{"formula": "Ag2PbMnCl6", "sg": "R-3", "case": "(11-20) surface plane, 13.3 Å thin film", "xc": "BEEF-vdW", "ionization potential [eV]": 6.44}
{"formula": "Ti4C2GeSn", "sg": "P-6m2", "case": "Mg(Sn) center, 1 out of 4", "xc": "MACE-MPA-0 (machine-learned potential)", "substitution energy [eV]": 0.80}